Simulation summary

With HSE06 hybrid DFT, we obtain for titanium replacing hafnium complexed with zirconium replacing hafnium in monoclinic HfO2 (charge -2, spin 1, about C1 symmetry, nucleus: Hf with 7 O at 2.05 to 2.27 Å, 3.39 Å from the atom with the most spin) (remark: hardly checked against measurements for such a metal; the isotropic part lacks core polarization) a ¹⁷⁷Hf principal hyperfine coupling constant (smallest in magnitude) of 2.52 MHz, a ¹⁷⁷Hf A-tensor eigenvalue of intermediate magnitude of 2.68 MHz and a principal component of A(¹⁷⁷Hf) with the largest absolute value of 2.80 MHz.